First-principles data

Cs2MgCl4 [Pnma], (001) surface, ending in Cs over 2 Cl
functional: r2SCAN+rVV10
surface energy: 0.18 J/m²

Ba(N3)2 [P2_1/m, #11], (001)-oriented surface, N termination above N, N and Ba
functional: r²SCAN
surface energy: 0.18 J/m²

Y2Be2GeO7 [P-421m], (101) surface, ending in Y over O
functional: r²SCAN
surface energy: 1.67 J/m²

C15 LaPt2, (110)-oriented surface, half a layer of Pt termination above LaPt
functional: r²SCAN
surface energy: 1.34 J/m²

Lu2In [P6_3/mmc, #194], (10-10)-oriented surface, half a layer of Lu termination above LuIn
functional: r²SCAN
surface energy: 1.19 J/m²

GdSi [Pnma, #62], (210)-oriented surface, Si termination above Gd
functional: r²SCAN
surface energy: 1.14 J/m²

Cr3Rh [Pm-3n, #223], (110)-oriented surface, half a layer of Rh termination above Cr
functional: r²SCAN
surface energy: 2.23 J/m²

TeO3 [C2/m], (001) surface, ending in 3 O over 2 Te
functional: r2SCAN+rVV10
surface energy: 0.15 J/m²

cryolite-type Na3GaF6, (10-1)-oriented surface, F termination above F, F and Na
functional: r²SCAN
surface energy: 0.70 J/m²

alpha-cristobalite SiO2 [P41212], (001) surface, ending in O over Si
functional: r²SCAN
surface energy: 2.21 J/m²
measured: SiO2 (phase not stated): mean surface energy 0.307 J/m² (silica)

Y4Ag3Au [P4/mmm], (104) surface, ending in Y4Ag3Au over Y4Ag3Au
functional: r²SCAN
surface energy: 1.08 J/m²

SnSbBS4 [P21], (001) surface, ending in SbS over BS
functional: r2SCAN+rVV10
surface energy: 0.18 J/m²

AlN [F-43m], (110) surface, ending in AlN over AlN
functional: r²SCAN
surface energy: 2.52 J/m²

Mn2Co21B6 [Fm-3m, #225], (100)-oriented surface, half a layer of Mn termination above B
functional: r²SCAN
surface energy: 2.53 J/m²

CoPSe [Pbca], (001) surface, ending in Se over Co
functional: r²SCAN
surface energy: 0.68 J/m²

YFe6Ga6 [Immm], (011) surface, ending in half a plane of Fe over 2 Ga
functional: r²SCAN
surface energy: 1.85 J/m²

ZrTaSb [I4/mmm, #139], (101)-oriented surface, half a layer of Ta termination above Sb
functional: r²SCAN
surface energy: 1.85 J/m²

Ni [Fm-3m], (100) surface, ending in Ni over Ni
functional: r²SCAN
surface energy: 2.56 J/m²
measured: Ni (Fm-3m): mean surface energy 2.28 J/m²

Au2MnAl [Fm-3m], (110) surface, ending in Au2MnAl over Au2MnAl
functional: r²SCAN
surface energy: 1.03 J/m²

SnNbS2 [P6_3/mmc, #194], (10-10)-oriented surface, Nb termination above Sn2S4
functional: r²SCAN
surface energy: 0.96 J/m²

BaCuF4 [Cmc2_1, #36], (010)-oriented surface, F termination above F and Ba
functional: r²SCAN
surface energy: 0.37 J/m²

MgCoGe [P4/nmm, #129], (001)-oriented surface, Mg termination above Ge
functional: r²SCAN
surface energy: 0.88 J/m²

Y2AlCrO6 [P21/c], (010) surface, ending in 2 O over Y
functional: r2SCAN+U
surface energy: 1.72 J/m²

CaZn2Si2 [I4/mmm, #139], (101)-oriented surface, half a layer of Ca termination above Zn
functional: r²SCAN
surface energy: 0.90 J/m²